| Crystal | Symmetry | Case | Theory | Remark | Result |
|---|---|---|---|---|---|
| Sn3Si2C3 | P3m1 | - | PET-OMat-S (machine-learned potential) | doubtful: it includes the strain energy of another functional's geometry | energy of formation 0.37 eV per atom |
| TaPbSe2 | P-6m2 | - | DFT (PBEsol) | - | lowest optical phonon at the zone centre (negative if imaginary) 20.45 cm⁻¹ |
| GaAlAs2 | P3m1 | under biaxial strain of -1.6% in the (0001) plane | GW (G0W0 from PBE) | - | calculated smallest direct gap 1.691 eV |
| NiZnSi2O6 | C2/c | - | PBE+U | - | net moment 0.20 μB per atom |
| LaPdInGa | Cmmm | cell parameters taken from LaNiInGa | vdW-DF | - | density of states within about 0.2 eV of the Fermi level 0.696 states/eV per atom |
| Re4S3Se3Te2 | Pm | - | PBE+D3(BJ) | - | energy of formation -0.23 eV per atom |
| WS2 | P63/mmc | under biaxial strain of +3.6% in the (0001) plane | optB88-vdW | - | energy relative to the unstrained cell 40.53 meV/atom; mean in-plane stress, positive in tension 9.240 GPa |
| NaO | Immm | under biaxial strain of -2.4% in the (010) plane | DFT (PBE) | - | hole mass (harmonic mean over directions) 2.790 m_e; energy relative to the unstrained cell 5.361 meV/atom; mean in-plane stress, positive in tension -2.488 GPa |
| HfSO5 | Pnma | - | SevenNet-0 (machine-learned potential) | - | bulk modulus 114 GPa |
| HfTa4C5 | C2/m | sheared by +3% between the [010] and [001] axes | DFT (PBEsol) | - | density of states within about 0.2 eV of the Fermi level 0.278 states/eV per atom; energy relative to the unstrained cell 8.463 meV/atom; shear stress 8.038 GPa |
| Cs3BrI2 | I4/mmm | under biaxial strain of -2.25% in the (001) plane | B3LYP | - | calculated band gap 5.41 eV |
| GeSi3 | Cm | -3% biaxial (001) strain at constant perpendicular cell length | HSE06@PBE | - | calculated smallest direct gap 0.991 eV |